Simulation summary

[RPBE] rutile SnO2 [P42/mnm], (100) surface, 9.5 Å film: CBM depth below vacuum = 6.69 eV; vs experimental value: SnO2 (P42/mnm): electron affinity 4.9 eV